First-principles data

Calculations on thermal ALD cycle Ir(CH2CHCH2)3/purge/HI/purge/H2/purge for Ir growth on Ir(111) (doses: 10 Pa for 2 s then 100 Pa for 10 s then 100 Pa for 10 s, with 5 s purges) with a mean-field microkinetic model on rev-vdW-DF2 (worse than guessing on published processes) (remark: this model missed its lab check; the precursor already loosens a ligand as it lands; the model has no sink for the precursor's carbon, so any that stays limits growth; by-products leave only because the model's crowding weakens their binding; self-limited growth, with solid C favoured) yield a net growth per cycle of iridium at a deposition temperature of 100 °C of 0.43 atoms/nm², a net growth per cycle of iridium at a deposition temperature of 200 °C of 0.96 atoms/nm² and a net growth per cycle of iridium at a deposition temperature of 300 °C of 1.1 atoms/nm².
With r2SCAN+rVV10, we obtain for a free-standing (001) slab of monoclinic (P21/c) Hf0.5Zr0.5O2 with 4 cation layers (ordering: alternating Hf/Zr planes, surface substitution: O → 2 F, substitutions per face per cell: 2, cell area: 27 Å²) (remark: not checked against measurements) a ⟨d_bond⟩ in cation layer 1 from the higher-E_vac face of 2.083 Å, a ⟨d_bond⟩ in cation layer 2 from the higher-E_vac face of 2.137 Å, a ⟨d_bond⟩ in cation layer 3 from the higher-E_vac face of 2.137 Å and a ⟨d_bond⟩ in cation layer 4 from the higher-E_vac face of 2.080 Å.
With PBE0-D3(BJ), we obtain for the gas-phase reaction PMe2(OSiMe3) → PMe2 + OSiMe3 (remark: not checked against measurements) an enthalpy of bond dissociation at 298 K of 398.8 kJ/mol and a molar reaction entropy Δ_rS_m at 298 K and 1 bar of 186 J/(mol K).
With DFT-r2SCAN, we obtain for an O atom (bonded to 3 In and 1 Ga; 3.48 Å from the defect) at interstitial H (charge -1; as a hydroxyl; nearest metals Ga at 2.6 Å, In at 2.6 Å, In at 2.6 Å, In at 2.7 Å and In at 3.2 Å) in amorphous oxide of In and Ga in the atomic ratio 1:1 (remark: such values missed their lab check; a learned potential made the glass; it may ionize in a larger cell; metals trap two of the electrons, and in HSE06 such forms are almost never as stable as charge +1) a ¹⁷O quadrupole coupling constant (C_Q) of 2.94 MHz and an EFG asymmetry parameter η of 0.47.
Calculations on the reaction O-H* + HfCl4 → O-HfCl3* + HCl on methylated a-SiO2 (SiOCH model) with 2.8 Si-CH3 and 1.4 OH per nm² (1.45 nm² supercell, gas pressure 10 Pa) with transition-state theory on rev-vdW-DF2//r2SCAN+rVV10 (remark: not checked against measurements; one patch of a glass that a learned potential made; the slab may have a lower form) yield an E_a for desorption of the gaseous product (Arrhenius, 250 °C) of 0.18 eV and a base-10 logarithm of the product desorption rate constant in s⁻¹ at 250 °C of 12.2.
With LAK on r2SCAN geometries, we obtain for an O atom (bonded to 3 In; 2.97 Å from the defect) at an O vacancy (charge +2; the missing O was bonded to 2 In and 2 Zn; nearest metals Zn at 1.8 Å, Zn at 2.1 Å, In at 2.3 Å, In at 2.7 Å and Ga at 3.3 Å) in amorphous In-Ga-Zn-O (In:Ga:Zn = 2:1:1) (remark: such values missed their lab check; a learned potential made the glass; includes a lasting rearrangement of the glass) a ¹⁷O quadrupole coupling constant (C_Q) of 4.47 MHz.
Calculations on the electron-induced heterolytic dissociation RuCl2(CO)2 → RuCl2(CO)⁻ + CO⁺ in the gas phase with B2GP-PLYP-D3(BJ)//ωB97X-D3(BJ) (remark: not checked against measurements) yield a thermodynamic threshold (T = 0 K) of 12.49 eV.
Calculations on decomposition of adsorbed Si(CH3)2 to adsorbed SiCH3 and adsorbed CH3 on the Ni(111) surface with harmonic transition-state theory on r2SCAN+rVV10//rev-vdW-DF2 (remark: the same calculation in rev-vdW-DF2 missed its lab check on barriers) yield a log10(k_f/s⁻¹) at 200 °C of 6.8, a log10(k_f/s⁻¹) at 300 °C of 7.7, a log10(k_f/s⁻¹) at 400 °C of 8.4 and a log10(k_rev/s⁻¹) at 300 °C, per site at unit coverages of 6.2.